Within DFT (PBE), the Be3HgS2Se2 (11-20) surface (space group R3m) (3.6 Å film) (remark: doubtful: it includes the strain energy of another functional's geometry) is found to have a surface energy γ of 0.17 J/m2.
Within DFT-LDA, the AlGa4InN6 (010) surface (space group Cm) (9.8 Å film) (remark: doubtful: it includes the strain energy of another functional's geometry) is found to have a surface energy γ of 1.99 J/m2.
Within SevenNet-0 (machine-learned potential), the AgCuZr4 (100) surface (space group C2/m) (5.7 Å film) is found to have a surface energy γ of 1.86 J/m2.
Within MEAM (force field), the Cu3Ni2 (001) surface (space group C2/m) (12.1 Å film) is found to have a surface energy γ of 1.82 J/m2.